Calculated properties

Crystal; Space group; System; Method; Remark; Result
NiCl2* → NiCl* + Cl* on Al/Ni-terminated NiAl(110) with 7.5 Cl/nm² preadsorbed; -; lateral cell area: 0.94 nm²; optB88-vdW//rev-vdW-DF2; "the same calculation in rev-vdW-DF2 missed its lab check on clean surfaces' barriers; the saddle has no imaginary mode on a rigid slab; the layer rearranges into a higher form than its reference, and a lower one may exist"; "reverse activation energy relative to the separately adsorbed products 0.99 eV; apparent activation energy relative to the gas-phase reactant -1.96 eV; transition-state destabilisation relative to the clean surface, both energies referenced to the gas (positive = less stable) 0.90 eV"
encounter complex in the gas-phase protolytic reaction of Sn(NH2)3Cl with NH3 yielding Sn(NH2)4 and HCl; -; singlet state; r2SCAN-D4//ωB97X-D3(BJ); not checked against measurements; enthalpy minus the summed enthalpies of the isolated reactants, all at 298 K -31.6 kJ mol⁻¹
MoN; Pnma; Pt on Mo's site; r2SCAN meta-GGA; -; "q_Bader(Pt) 0.36 e; Pt site moment, m(Pt) 0 Bohr magnetons; relaxation volume 3.0 Å³; minimum Pt-N distance 2.18 angstrom; minimum Pt-Mo distance 2.75 angstrom"
polar orthorhombic (Pca21) Hf0.5Zr0.5O2 with Ba on 6.25% of the cation sites and Nb on 12.5% of the cation sites; -; zero external stress, random alloy modelled by one Hf13Zr13Nb4Ba2O64 SQS; DFT-LDA; not checked against measurements; ε∞ (mean) 5.59
amorphous Ga-Zn oxide (Ga:Zn = 1:1); -; "O atom (bonded to 2 Ga and 2 Zn; to 2 Ga and 1 Zn without the defect; 3.88 Å from the defect) at interstitial H (charge -1; as H on metal; nearest metals Zn at 1.7 Å, Zn at 1.7 Å, Zn at 3.2 Å, Ga at 3.3 Å and Ga at 3.3 Å)"; LAK on r2SCAN geometries; "such values missed their lab check; a learned potential made the glass; usually not the lowest form at this charge"; C_Q(¹⁷O) 4.31 MHz
RuTi; Pm-3m; Rh migration by the vacancy mechanism, starting from Rh on Ti's site and a vacancy of Ti, whose lowest pair has Rh moved to Ru's site; RPBE on r2SCAN geometries; "not checked against measurements; the host rearranges differently round the pair and the lone vacancy"; impurity–vacancy binding energy (positive if attractive) 0.01 eV
gaseous FeCpCl(CO)2; -; name: dicarbonylchloro(cyclopentadienyl)iron; G0W0@ωB97X-D3(BJ)//ωB97X-D3(BJ); not checked against measurements; "binding energy of the occupied level numbered 1 from the HOMO, degenerate sets counted once 8.3 eV; binding energy of the occupied level numbered 2 from the HOMO, degenerate sets counted once 8.9 eV; binding energy of the occupied level numbered 3 from the HOMO, degenerate sets counted once 9.0 eV; binding energy of the occupied level numbered 4 from the HOMO, degenerate sets counted once 10.1 eV; binding energy of the occupied level numbered 5 from the HOMO, degenerate sets counted once 10.2 eV; binding energy of the occupied level numbered 6 from the HOMO, degenerate sets counted once 10.3 eV"
GaN; -; B in an interstitial position (B(i)), +1 charge state, 1 × 10²⁰ defects per cm³, at 300 K within the relaxation time approximation, excluding scattering by free carriers; HSE06 (partly with r2SCAN force constants) + T-matrix and Boltzmann transport; "the same calculation in r2SCAN missed its lab check on dopants that give free carriers; the defect's scattering is probably a little low"; "vibrational frequency below which modes carry 50% of the phonon heat flux 2.1 THz; cutoff phonon mean free path for 50% accumulation of κ_lat 900 nm"
the aqueous cleavage of the Si-C bond of Si(OH)3-CH2F (a cluster model of a low-k film, as made or after a plasma) by HF; -; 3 further explicit waters, etchant at 1 mol/L, associative path; PBE0-D3(BJ)/SMD//B3LYP-D4; this method missed its lab check; "ΔG(separated reactants → reactant complex) at 25 °C 11.7 kJ mol⁻¹; free energy of TS1 (Si–F formation with H transfer) relative to the isolated reactants at 25 °C 55.7 kJ mol⁻¹; ΔG(separated reactants → intermediate adduct) at 25 °C 28.4 kJ mol⁻¹; ΔG(isolated reactants → transition state 2) for Si–C cleavage accompanied by H transfer at 25 °C 148.0 kJ mol⁻¹; G(product complex) − G(separated reactants) at 25 °C -104.9 kJ mol⁻¹"
a-In-Zn-O (cation ratio In:Zn = 1:2); -; "Zn atom (bonded to 4 O; 3.71 Å from the defect) at an O vacancy holding one H (charge +1; as H on metal; the missing O was bonded to 4 Zn; nearest metals Zn at 1.9 Å, Zn at 1.9 Å, Zn at 2.0 Å, Zn at 2.5 Å and Zn at 3.5 Å)"; HSE06 on r2SCAN geometries; "such values missed their lab check; a learned potential made the glass"; ⁶⁷Zn C_Q 17.6 MHz
a-Ga-Zn-O (cation ratio Ga:Zn = 2:1); -; "O atom (bonded to 1 Ga and 3 Zn; 3.66 Å from the defect) at an O vacancy holding one H (charge -1; as H on metal; the missing O was bonded to 2 Ga and 2 Zn; nearest metals Ga at 1.8 Å, Zn at 2.1 Å, Zn at 2.1 Å, Ga at 2.4 Å and Ga at 3.3 Å)"; r2SCAN meta-GGA; "not checked against measurements; a learned potential made the glass; metals trap two of the electrons; includes a lasting rearrangement of the glass; without the cell's charged background, about 0.2 eV higher per unit of positive charge; with the core hole its sign may differ"; "initial-state contribution to the O 1s binding energy shift from the average over O atoms in the defect-free film 0.05 eV; initial-state chemical shift of the O 1s XPS binding energy from the same atom's defect-free value 0.33 eV"
alpha-quartz SiO2; P3221; Tc on Si's site, charge -1, spin 2, about C2 symmetry, nucleus: Tc with 4 O at 1.93 to 1.97 Å, part of the defect and with the most spin; HSE06 hybrid DFT; "transition-metal guests' couplings missed their lab check; the orbital term is left out, and may be large"; "smallest-magnitude principal value of the ⁹⁹Tc hyperfine tensor -77.6 MHz; principal value of A(⁹⁹Tc) second largest in magnitude -105 MHz; principal value of A(⁹⁹Tc) largest in magnitude -122 MHz; core-polarization correction to a_iso(⁹⁹Tc) -72.3 MHz"